With r2SCAN, we obtain for grain-boundary Pd in fcc Cu (Σ19 symmetric tilt, (331) plane, [1-10] axis) (solute at the most compressed Cu site of the GB, 1 atom per 1.11 nm²) (remark: this method missed its lab check) an impurity segregation energy with respect to the substitutional position in bulk Cu (negative = attractive) of 0.13 eV.